r²SCAN predicts that orthorhombic Ni5Zn [Cmmm, no. 65] has an intensity reflection coefficient at 450 nm of 62 %, an intensity reflection coefficient at 550 nm of 66 %, an intensity reflection coefficient at 633 nm of 69 % and an intensity reflection coefficient at 650 nm of 69 %.
r2SCAN+U predicts that monoclinic NaCuScCl6 [C2, no. 5] has a calculated lowest direct bandgap of 1.61 eV.
r²SCAN gives monoclinic Ac2AgIn3 [Cm, no. 8] a reflection dip wavelength λ_dip of 650 nm and a minimum reflectance of the dip of 53 %.
r²SCAN gives orthorhombic Ta3SiC [Cmcm, no. 63] an E_form of -0.68 eV per atom.
r²SCAN predicts that cubic Ti6Ru7Al16 [Fm-3m, no. 225] has a shortest Ru–Al distance of 2.47 Å and a shortest Ti–Al distance of 2.78 Å.
r2SCAN+rVV10 gives Ba2CaSb2 [P21/c] a stiffness matrix element C44 of 11.3 GPa, a stiffness matrix element C55 of 10.0 GPa, a stiffness matrix element C66 of 14.9 GPa, a stiffness matrix element C15 of 0.2 GPa, a stiffness matrix element C25 of -0.2 GPa and a stiffness matrix element C35 of 1.6 GPa.
r²SCAN predicts that tetragonal FePd6Sb [P4/mmm, no. 123] has a mean Bader atomic volume of iron of 11.0 Å^3, a mean Bader atomic volume of palladium of 15.7 Å^3 and a mean Bader atomic volume of antimony of 17.0 Å^3.
r2SCAN+U gives tetragonal Ca6MoO8 [I4/mmm, no. 139] an energy separation to the next valence band of the same spin of 0.00 eV.